Calculated properties

With HSE06 on r2SCAN geometries, we obtain for an O atom (bonded to 1 In and 2 Ga at 1.84 to 2.13 Å) in amorphous InGaZnO4 of low density (5.24 g/cm³) (defect-free, quenched sample 3) (remark: such values missed their lab check; a learned potential made the glass) a ¹⁷O NMR quadrupolar coupling parameter C_Q of 4.91 MHz.
With B2GP-PLYP-D3(BJ)//ωB97X-D3(BJ), we obtain for the gas-phase dissociation Fe(allyl)2 → Fe(allyl) + allyl (remark: not checked against measurements; a ground state's spin is unsure) a ΔE_diss(0 K) of 3.45 eV.
Calculations on MeSH adsorbed on bare TiN(100) (intact molecule, surface coverage 0.86 nm^-2) with RPBE yield a shortest adsorbate–surface S–Ti distance of 2.88 Å.
With a collision-limit estimate on r2SCAN-D4//PBE0-D3(BJ), we obtain for the gas-phase reaction SnMe2(OMe)2 → SnMe(OMe)2 + Me (remark: not checked against measurements) an upper bound on log10(k∞/s⁻¹) at 200 °C of -9.1, an upper bound on log10(k∞/s⁻¹) at 300 °C of -4.2 and an upper bound on log10(k∞/s⁻¹) at 400 °C of -0.8.
With ωB97M-V//ωB97X-D3(BJ), we obtain for the gas-phase dissociation As(NMe2)⁻ → As⁻ + NMe2 (remark: not checked against measurements) an E_diss at 0 K of 2.25 eV.
Calculations on Zr5Sn3B [P63/mcm] (r2SCAN structure) with HSE06 + Boltzmann transport with a constant relaxation time (remark: the same calculation in r2SCAN missed its lab check on Hall coefficients for a constant mean free path; the mean Hall coefficient's sign depends on the scattering that is assumed; so anisotropic that a polycrystal's value can lie far from the mean) yield an ordinary Hall effect (OHE) coefficient in a weak a-axis magnetic field at 295 K (negative for electrons) of 0.562 ×10⁻¹⁰ m³/C, an ordinary weak-field Hall coefficient at 295 K with the field along the c axis (negative for electron-like carriers) of 0.061 ×10⁻¹⁰ m³/C and a low-field ordinary Hall constant at 295 K, averaged over field directions (positive if hole-like) of 0.395 ×10⁻¹⁰ m³/C.
With RPBE//rev-vdW-DF2, we obtain for the reaction CH2CNHCH* → CH2CNHC* + H* on Co/Si-terminated CoSi(100) an Ea from the adsorbed reactant of 1.07 eV.
With ωB97X-D3(BJ), we obtain for gaseous SiOCl⁺ (singlet, cation of: chlorooxosilicon) a harm. freq. (mode 1/4, ascending) of 212 cm-1, a harm. freq. (mode 2/4, ascending) of 212 cm-1, a harm. freq. (mode 3/4, ascending) of 622 cm-1 and a harm. freq. (mode 4/4, ascending) of 1383 cm-1.
Calculations on La migration by the interstitial mechanism in bixbyite In2O3 [Ia-3] (path: the lowest for long-range travel, charge +3) with r2SCAN meta-GGA (remark: a rival form or path lies close; not checked against measurements) yield a migration barrier at a hydrostatic volumetric strain of -1.5% of 2.522 eV, a migration barrier at a hydrostatic volumetric strain of +1.5% of 2.201 eV, a migration energy at -2% biaxial strain in the (001) plane for the most favorable orientation of 2.396 eV, a migration energy at +2% biaxial strain in the (001) plane for the most favorable orientation of 2.005 eV, a minimum hopping barrier among orientations at ε = -1% under uniaxial stress σ ∥ [110] of 2.288 eV and a minimum hopping barrier among orientations at ε = +1% under uniaxial stress σ ∥ [110] of 2.257 eV.
Calculations on Si_Hf–V_Hf defect complex in HfSi [#62] with DFT (PBEsol) (remark: the same calculation in r2SCAN missed its lab check on diffusion in compounds; a lower path may exist) yield a defect formation energy plus migration barrier along the c axis, stoichiometric crystal at 300 °C of 8.38 eV.
Calculations on cleavage of the Fe(NO)–CO bond in gas-phase Fe(CO)(NO) with B2GP-PLYP-D3(BJ)//ωB97X-D3(BJ) (remark: not checked against measurements; a ground state's spin is unsure) yield a ΔE_diss(0 K) of 1.20 eV.
Calculations on the gas-phase reaction V(CF3)4 → V(CF3)3 + CF3 with r2SCAN-D4//PBE0-D3(BJ) (remark: the functionals disagree widely; a species has a lower, rearranged form) yield a bond dissociation enthalpy at 298 K of 241.5 kJ mol⁻¹.
With r2SCAN on HSE06 geometries, we obtain for N on the O site in MgO (charge 0, spin 1/2, about D3d symmetry, nucleus: O with 6 Mg at 2.10 Å, 5.94 Å from the atom with the most spin, mean of 6 alike) (remark: in a test radical the isotropic part was over 25% off the all-electron value) a ¹⁷O hyperfine coupling (Axx + Ayy + Azz)/3 of -0.40 MHz and a uniaxial hyperfine constant b of the oxygen-17 nucleus (A∥ = a + 2b) of -0.32 MHz.
Calculations on an interstitial Cl atom in zircon-type HfSiO4 with r2SCAN meta-GGA (remark: the spin is unsure; a lower state may be missing; this charge state isn't settled) yield a μ_Cl in the PAW sphere at defect charge state q = +4 of 0.28 μB and a μ_Cl in the PAW sphere at defect charge state q = 0 of 0.30 μB.
With r2SCAN meta-GGA, we obtain for glide on (0001) with slip vector 1/3[1-100] in Ru [#194] (2% biaxial compressive strain in the plane) (remark: not checked against measurements) an unstable stacking energy, atoms relaxed only perpendicular to the fault plane of 1001 mJ/m², a normalized displacement at the GSFE curve maximum, with atoms relaxed only normal to the fault plane of 0.55, a peak restoring shear stress from the GSFE curve, normal-only relaxation of 19.54 GPa and a GSFE at full slip (normal relaxation only) of 606 mJ/m².
With rev-vdW-DF2//r2SCAN+rVV10, we obtain for the reaction RuO4 → RuO4* (between the inhibitors) at a full inhibitor layer of butanoic acid (bound by nPrCOOH → C4H7O2* + ½ H2; 6.1 per nm²) on bare (111) face of copper (surface cell area 1.48 nm²) (remark: not checked against measurements; the adsorbed precursor is ionized, so this holds only at about one per cell; the inhibitors move aside, over an unknown barrier; the top may be a constrained point on the way into the layer) a surface reaction barrier starting from the adsorbed state of 1.85 eV.
With a collision-limit estimate on ωB97M(2)//PBE0-D3(BJ), we obtain for the gas-phase reaction CoCp(CO)(N2) → CoCp(N2) + CO (remark: not checked against measurements; far from the other functionals; a ground state's spin is unsure) an upper bound on log10(k∞/s⁻¹) at 200 °C of -10.8, an upper bound on log10(k∞/s⁻¹) at 300 °C of -5.7 and an upper bound on log10(k∞/s⁻¹) at 400 °C of -2.1.
With DD-PBE0, we obtain for V_O in a-In-Ga-Zn-O (In:Ga:Zn = 1:3:6) (simulation cell of 154 atoms, sample ID 1) (remark: a learned potential made the glass; not checked against measurements) a percolation barrier for migration, referenced to the deepest site, charge +2 of 1.86 eV.
With PBE0-D3(BJ)//ωB97X-D3(BJ), we obtain for the I⁻ + CCl2Br⁺ ion-pair channel of gas-phase CCl2BrI under electron impact (remark: not checked against measurements) a thermodynamic threshold energy at 0 K of 6.54 eV.
With r2SCAN meta-GGA, we obtain for one H atom captured by the Ti monovacancy in Ti2AlC [#194] (H adjacent to 3 Ti, after one Al hops from its regular site into the Ti vacancy) a nearest H–Ti separation of 1.96 Å and a H offset from the closest perfect-lattice Al position (a vacancy) of 1.36 Å.
Calculations on Pt on the Ga site in GaN with DD-RSH-CAM (remark: a charge may not be stable) yield an upper limit of the stable charge-state range of 3 e and a lower end of the stable charge-state range of -2 e.
Calculations on a substitutional Ni dopant in Si (charge -1, spin 1/2, about Cs symmetry, nucleus: Si with 4 Si at 2.35 to 2.36 Å, 3.85 Å from the atom with the most spin, mean of 2 alike) with PBEsol on HSE06 geometries (remark: not the lowest state that a search found; the ground state is unsure) yield an atomic spin population (Voronoi partitioning) of 0.037 electrons.
Calculations on the mean line of the regular Zn atoms inside the amorphous In3GaZn2O8 in a stack of a-HfO2/a-In3GaZn2O8 stack with HSE06 ΔSCF (remark: one small model of the interface) yield a Zn 2p3/2 core-level binding energy referenced to the a-In3GaZn2O8 VBM (calibrated against one experimental line) of 1019.09 eV.
With PBE0-D4//rev-vdW-DF2, we obtain for the sublimation Ta2Br10(s) → Ta2Br10(g) (molecular crystal, space group C2/m, 3 formula units per primitive cell) (remark: the same calculation in rev-vdW-DF2 missed its lab check on differences between like compounds) an electronic sublimation energy (no vibrational corrections) of 144.7 kJ mol⁻¹, a molar sublimation enthalpy Δ_subH_m(298 K) of 139.7 kJ mol⁻¹ and a D4 term of the sublimation energy excluding zero-point and thermal effects of 165.0 kJ mol⁻¹.
With r2SCAN meta-GGA, we obtain for Pca2₁ ZrO2 with Ba on 3.12% and Nb on 6.25% of the cation sites (zero external stress, random alloy modelled by one Zr29Nb2BaO64 SQS) (remark: not checked against measurements) a tr(ε∞)/3 of 5.11.
Calculations on an interstitial Ti atom in ordered Ge0.25Si0.75 [#115] (alloy with ordered site occupancies) with r2SCAN with HSE06 band edges (remark: a lower state may be missing; this method missed its lab check) yield a lower end of the stable charge-state range of 0.00 e.
With DFT-LDA, we obtain for polar orthorhombic (Pca21) ZrO2 with Ba on 3.12% of the cation sites and compensating vacancies on 1.56% of the O sites ((001) film at +3% biaxial strain, one quasi-random Zr31BaO63 cell, uniform polarization reversal with oxygen crossing the cation planes, through Pbcm) (remark: the same calculation in r2SCAN+rVV10 missed its lab check; real films switch at far lower fields) a forward intrinsic coercive field (maximum-slope estimate from the switching path) of 13.4 MV/cm and an ideal coercive field from the steepest point of the switching energy profile, backward of 13.4 MV/cm.
Calculations on the Al-on-Rh point defect in the 52.2° asymmetric (3 -4 0)//(2 -11 10) Σ75 grain boundary of RhAl (CsCl structure) (lowest-energy of the configurations sampled, 6.01 antisite atoms nm⁻²) with LAK + Landauer transport (remark: the same calculation in r2SCAN missed its lab check on pure metals' clean boundaries) yield a resistance–area product (RA) of 5.27 fΩ m², a mean electron reflectivity seen from the (3 -4 0) grain of 68.2 %, a mean electron reflectivity seen from the (2 -11 10) grain of 68.0 % and an areal Landauer conductance of 0.1291 ×10¹⁵ S/m².
Calculations on gaseous BOF2 (name: difluorooxoboron) with ωB97M-V//ωB97X-D3(BJ) (remark: not checked against measurements) yield a first vertical ionization energy of 13.93 eV, an ionization energy (adiabatic) of 13.13 eV, a vertical electron affinity (VEA) of 3.09 eV, an adiabatic electron affinity Eea of 3.67 eV and a first VDE of the corresponding monoanion of 4.27 eV.
With r2SCAN-D4//ωB97X-D3(BJ), we obtain for the gas-phase ion-pair formation e⁻ + GaMeBr → GaBr⁻ + CH3⁺ + e⁻ (remark: not checked against measurements) a thermodynamic threshold energy at 0 K of 10.61 eV.
With r2SCAN meta-GGA, we obtain for an extra Mo atom in organosilicate glass (SiCOH) with one methyl group to each Si (mean over cells' lowest sites) (remark: not checked against measurements; the glass is a bond-switching model) a transition level ε(2+/+) measured from the VBM of 1.63 eV and a transition level ε(+/0) measured from the VBM of 3.05 eV.
With PBEsol + Boltzmann transport with a constant mean free path, we obtain for KRh2P2 [#139] (r2SCAN-relaxed structure) (remark: the same calculation in r2SCAN missed its lab check; so anisotropic that a polycrystal's value can lie far from the mean) a Hall carrier concentration nH at 295 K (from the magnitude of the mean RH) of 0.855 ×10²² cm⁻³ and a ratio of Hall mobility to mean free path (in nm) at 295 K of 3.06 cm2/V·s.